First-principles data

monoclinic C<sub>4</sub>H<sub>4</sub>N<sub>2</sub>S<sub>2</sub> (space group P2<sub>1</sub>/c) was studied in r2SCAN+rVV10, where its energy separation between the two highest valence bands equals 0.00 eV.